Computed values

Within PBEsol, cubic cesium hexachlorogermanate [Fm-3m, No. 225] (-2.25% biaxial strain in the (001) plane, other dimensions held) is found to have a strain energy per atom of 3.263 meV/atom and a ⟨σ∥⟩ (tension positive) of -0.701 GPa.
Within PBE, Na4B2O5 [C2/c] (-1% biaxial strain in the (100) plane) is found to have a strain energy per atom of 0.752 meV/atom and a ⟨σ∥⟩ (tension positive) of -0.816 GPa.